Computed values

SnCr2CdO6 (No. 146); r²SCAN+U; energy offset ΔE to the next same-spin valence band 0.09 eV
NiHf2 (No. 12); r²SCAN; Hf 5d PDOS at EF (states/eV/Hf atom) 0.85; Ni 3d PDOS at EF (states/eV/Ni atom) 0.39
CeKCs2Br6 (No. 225); r²SCAN+U; VBM offset between the two spin channels 1.62 eV; onset of opposite-spin states above the bottom of the conduction band 0.86 eV
La2YPt4Ge3 (P-4m2); r²SCAN; average Bader volume per La atom 21.7 Å^3; average Bader volume per Y atom 15.0 Å^3; average Bader volume per Pt atom 24.5 Å^3; average Bader volume per Ge atom 17.6 Å^3
CoTiP (No. 62); r²SCAN; ρλ along the worst axis 104 ×10⁻¹⁶ Ω m²
Ni2O4B (No. 62); r²SCAN+U; c-axis electron effective mass 1.5 m_0; electron m* (∥ a) 5.2 m_0; electron effective mass me* along the b direction 11 m_0
AlIn2Au4Ba (No. 166); r²SCAN; λ_dip (reflectance) 620 nm; minimum reflectance of the dip 64 %
InSeO3F (No. 11); r²SCAN; mean net atomic charge of In from Bader analysis 2.15 e; mean net atomic charge of Se from Bader analysis 2.11 e; mean net atomic charge of O from Bader analysis -1.16 e; mean net atomic charge of F from Bader analysis -0.78 e